{"compound": "HgSn2As2", "space_group": "#166", "method": "r²SCAN+rVV10", "formation energy per atom [eV per atom]": 0.0}
{"compound": "Ga7AlBi8", "space_group": "#216", "method": "PBEsol", "formation energy per atom [eV per atom]": 0.1}